First-principles data

[r2SCAN] ScAuGa2 (space group P4/mmm) (remark: metallic, and in good metals electrons carry most of the heat): Pugh's ductility index (B/G) = 2.09, longitudinal sound velocity = 4.29 km/s, transverse wave speed c_T = 2.32 km/s, average sound speed v_avg = 2.59 km/s, Θ_D = 298 K, κ_L,min = 0.74 W/m·K
[r2SCAN] Co2Pt intermetallic (space group Cm, No. 8): avg. Bader vol. (Co) = 10.7 Å^3, avg. Bader vol. (Pt) = 16.3 Å^3